Computed values

According to r2SCAN, Ni3Cu5 (Cmmm, no. 65) has a ratio of the second-greatest to the greatest of the three principal plasma energies of 1, a share of sunlight that a flat surface absorbs of 32 %, a transmittance of daylight through a film 200 nm thick of 0.00 %, a plasmonic quality −ε1/ε2 at 555 nm of 0.42, a reflectance at 555 nm of 60 % and a contrast of the reflectance between polarisations at 555 nm of 1 points. According to r2SCAN, SrLaZn10 (Pmmm, no. 47) has a ratio of the second-greatest to the greatest of the three principal plasma energies of 0.78, a share of sunlight that a flat surface absorbs of 35 %, a transmittance of daylight through a film 200 nm thick of 0.00 %, a plasmonic quality −ε1/ε2 at 555 nm of 0.27, a reflectance at 555 nm of 64 % and a contrast of the reflectance between polarisations at 555 nm of 2 points. According to r2SCAN, W3Mn20C6 (R-3m, no. 166) has a ratio of the second-greatest to the greatest of the three principal plasma energies of 1, a share of sunlight that a flat surface absorbs of 41 %, a transmittance of daylight through a film 200 nm thick of 0.00 %, a plasmonic quality −ε1/ε2 at 555 nm of 0.00, a reflectance at 555 nm of 57 % and a contrast of the reflectance between polarisations at 555 nm of 1 points. At the r2SCAN level, Ru4Al3B2 (P4/mmm, no. 123) shows a ratio of the second-greatest to the greatest of the three principal plasma energies of 0.67, a share of sunlight that a flat surface absorbs of 52 %, a transmittance of daylight through a film 200 nm thick of 0.00 %, a plasmonic quality −ε1/ε2 at 555 nm of 0.00, a reflectance at 555 nm of 42 % and a contrast of the reflectance between polarisations at 555 nm of 1 points. According to r²SCAN+rVV10, Hf2Ti2C3 (C2/m, no. 12) has a ratio of the second-greatest to the greatest of the three principal plasma energies of 0.78, a share of sunlight that a flat surface absorbs of 53 %, a transmittance of daylight through a film 10 nm thick of 31 %, a plasmonic quality −ε1/ε2 at 633 nm of 0.00, a reflectance at 633 nm of 43 % and a contrast of the reflectance between polarisations at 633 nm of 6 points. According to r2SCAN, Y4Ge3 (I-43d, no. 220) (remark: only rough, in a semimetal) has a ratio of the second-greatest to the greatest of the three principal plasma energies of 1. According to r2SCAN, Fe5CoGa2 (Pbam) has a ratio of the second-greatest to the greatest of the three principal plasma energies of 1, a share of sunlight that a flat surface absorbs of 35 %, a transmittance of daylight through a film 10 nm thick of 21 %, a plasmonic quality −ε1/ε2 at 633 nm of 0.40, a reflectance at 633 nm of 65 % and a contrast of the reflectance between polarisations at 633 nm of 2 points. At the r²SCAN+rVV10 level, Li3IrIn4 (I4/mmm) shows a ratio of the second-greatest to the greatest of the three principal plasma energies of 1, a share of sunlight that a flat surface absorbs of 41 % and a plasmonic quality −ε1/ε2 at 300 nm of 0.46. At the r2SCAN level, CaNi2Cu3 (P6/mmm, no. 191) shows a ratio of the second-greatest to the greatest of the three principal plasma energies of 1, a share of sunlight that a flat surface absorbs of 38 %, a transmittance of daylight through a film 10 nm thick of 30 %, a plasmonic quality −ε1/ε2 at 633 nm of 0.32, a reflectance at 633 nm of 57 % and a contrast of the reflectance between polarisations at 633 nm of 14 points. At the r2SCAN level, B31 NiSi shows a ratio of the second-greatest to the greatest of the three principal plasma energies of 0.96, a share of sunlight that a flat surface absorbs of 47 %, a transmittance of daylight through a film 10 nm thick of 21.8 %, a plasmonic quality −ε1/ε2 at 555 nm of 0.00, a reflectance at 555 nm of 51 % and a contrast of the reflectance between polarisations at 555 nm of 6 points. According to r2SCAN, CuAg7 (P4/mmm, no. 123) has a ratio of the second-greatest to the greatest of the three principal plasma energies of 1, a share of sunlight that a flat surface absorbs of 10 %, a plasmonic quality −ε1/ε2 at 1064 nm of 10.18, a reflectance at 1064 nm of 98 % and a contrast of the reflectance between polarisations at 1064 nm of 0 points. At the r2SCAN level, Ca2Pd2Bi (Immm) shows a ratio of the second-greatest to the greatest of the three principal plasma energies of 0.55, a share of sunlight that a flat surface absorbs of 48 %, a transmittance of daylight through a film 10 nm thick of 27 %, a plasmonic quality −ε1/ε2 at 633 nm of 0.00, a reflectance at 633 nm of 52 % and a contrast of the reflectance between polarisations at 633 nm of 17 points. At the r2SCAN level, Zr4AgIn3 (I4/mmm, no. 139) shows a ratio of the second-greatest to the greatest of the three principal plasma energies of 1, a share of sunlight that a flat surface absorbs of 45 %, a transmittance of daylight through a film 10 nm thick of 31 %, a plasmonic quality −ε1/ε2 at 633 nm of 0.00, a reflectance at 633 nm of 45 % and a contrast of the reflectance between polarisations at 633 nm of 1 points. According to r2SCAN, SnMoO4 (I41md, no. 109) (remark: only rough, in a semimetal) has a ratio of the second-greatest to the greatest of the three principal plasma energies of 1. At the r2SCAN level, Cu2GeS3 (Imm2, no. 44) (remark: only rough, in a semimetal) shows a ratio of the second-greatest to the greatest of the three principal plasma energies of 0.50. At the r²SCAN+rVV10 level, Sn4SbTe7 (P-3m1) shows a ratio of the second-greatest to the greatest of the three principal plasma energies of 1, a share of sunlight that a flat surface absorbs of 45 %, a transmittance of daylight through a film 10 nm thick of 15 %, a plasmonic quality −ε1/ε2 at 633 nm of 0.00, a reflectance at 633 nm of 58 % and a contrast of the reflectance between polarisations at 633 nm of 3 points. At the r2SCAN level, Ca3ZnAl (Cmcm, no. 63) shows a ratio of the second-greatest to the greatest of the three principal plasma energies of 0.78, a share of sunlight that a flat surface absorbs of 31 %, a plasmonic quality −ε1/ε2 at 1550 nm of 0.57, a reflectance at 1550 nm of 78 % and a contrast of the reflectance between polarisations at 1550 nm of 8 points.